First-principles data

With hybrid DFT (HSE06), we obtain for the phosphorus-vacancy pair (PGe–VSi) in zinc-blende Si0.5Ge0.5 (ordered alloy, charge state -2, S = 1/2, approximately Cs symmetry) a total spin population on the Ge atoms of 0.62 electrons, a total spin population on the P atoms of 0.01 electrons and a total spin population on the Si atoms of 0.38 electrons.